{"formula": "Y-Zn compound Y2Zn3", "sg": "Fdd2", "xc": "r2SCAN", "magnetic moment [μB/atom]": 0.13}
{"formula": "RhH", "sg": "Fm-3m", "xc": "r2SCAN", "magnetic moment [μB/atom]": 0.36}
{"formula": "NaCeTe2", "sg": "R-3m", "xc": "r2SCAN+rVV10", "magnetic moment [μB/atom]": 0.00}
{"formula": "chromium nitride Cr8N", "sg": "P4_2/mnm", "xc": "r2SCAN", "magnetic moment [μB/atom]": 0.00}
{"formula": "copper palladium fluoride CuPdF5", "sg": "Immm", "xc": "r2SCAN", "magnetic moment [μB/atom]": 0.00}
{"formula": "rubidium scandium plutonium oxide Rb2ScPu3O12", "sg": "C2/m", "xc": "r2SCAN+U", "magnetic moment [μB/atom]": 0.00}
{"formula": "rubidium cobalt fluoride Rb2CoF5", "sg": "Pmmm", "xc": "r2SCAN+U", "magnetic moment [μB/atom]": 0.00}
{"formula": "LaCe3Ac2N6", "sg": "C2/m", "xc": "r2SCAN", "magnetic moment [μB/atom]": 0.00}
{"formula": "thorium hafnium sulfide Th8HfS17", "sg": "C2/m", "xc": "r2SCAN", "magnetic moment [μB/atom]": 0.04}
{"formula": "copper americium sulfide CuAmS2", "sg": "P2_1/c", "xc": "r2SCAN", "magnetic moment [μB/atom]": 1.50}
{"formula": "radium magnesium neptunium oxide Ra2MgNpO6", "sg": "Fm-3m", "xc": "r2SCAN+U", "magnetic moment [μB/atom]": 0.00}
{"formula": "cobalt indium gallium oxide CoInGa2O6", "sg": "C2/c", "xc": "r2SCAN+U", "magnetic moment [μB/atom]": 0.00}
{"formula": "MnScGaS4", "sg": "Pnma", "xc": "r2SCAN", "magnetic moment [μB/atom]": 0.00}
{"formula": "Cu3CrSe4", "sg": "P-43m", "xc": "r2SCAN", "magnetic moment [μB/atom]": 0.12}
{"formula": "C14H20CoN10O8", "sg": "P-1", "xc": "r2SCAN+rVV10", "magnetic moment [μB/atom]": 0.06}
{"formula": "Nb8O3(PO4)(P2O7)7", "sg": "P1", "xc": "r2SCAN", "magnetic moment [μB/atom]": 0.04}
{"formula": "potassium sodium iridium bromide KNaIrBr6", "sg": "P312", "xc": "r2SCAN+rVV10", "magnetic moment [μB/atom]": 0.11}
{"formula": "Ta-Mn-Pt compound TaMn3Pt12", "sg": "P4/mmm", "xc": "r2SCAN", "magnetic moment [μB/atom]": 0.89}
{"formula": "Ba-Sr-Pd compound Ba8SrPd4", "sg": "C2/m", "xc": "r2SCAN", "magnetic moment [μB/atom]": 0.04}
{"formula": "lanthanum cobalt iridium germanide LaCoIrGe2", "sg": "I-4m2", "xc": "r2SCAN", "magnetic moment [μB/atom]": 0.00}
{"formula": "La3Ag2Al", "sg": "P-3m1", "xc": "r2SCAN", "magnetic moment [μB/atom]": 0.05}
{"formula": "K2Na2IO6", "sg": "C2/m", "xc": "r2SCAN", "magnetic moment [μB/atom]": 0.09}
{"formula": "Eu-Pd-Al compound EuPd3Al2", "sg": "P6/mmm", "xc": "r2SCAN", "magnetic moment [μB/atom]": 1.18}
{"formula": "cesium potassium americium chloride Cs2KAmCl6", "sg": "Fm-3m", "xc": "r2SCAN+rVV10", "magnetic moment [μB/atom]": 0.60}
{"formula": "copper osmium bromide CuOsBr6", "sg": "C2/m", "xc": "r2SCAN+U+rVV10", "magnetic moment [μB/atom]": 0.00}
{"formula": "La-Co-In compound La2Co2In", "sg": "Pbam", "xc": "r2SCAN", "magnetic moment [μB/atom]": 0.00}
{"formula": "sodium lithium copper bromide Na2LiCuBr5", "sg": "Cmc2_1", "xc": "r2SCAN+U+rVV10", "magnetic moment [μB/atom]": 0.00}
{"formula": "barium vanadium oxide Ba2VO4", "sg": "P2_1/c", "xc": "r2SCAN+U", "magnetic moment [μB/atom]": 0.00}
{"formula": "Eu-Ir compound Eu4Ir", "sg": "I4_1/amd", "xc": "r2SCAN", "magnetic moment [μB/atom]": 5.86}
{"formula": "manganese palladium antimonide MnPdSb6", "sg": "C2/m", "xc": "r2SCAN+rVV10", "magnetic moment [μB/atom]": 0.00}
{"formula": "V-Ni-Ru compound VNi2Ru", "sg": "I-4m2", "xc": "r2SCAN", "magnetic moment [μB/atom]": 0.20}
{"formula": "K2EuP2S7", "sg": "C2", "xc": "r2SCAN+rVV10", "magnetic moment [μB/atom]": 0.50}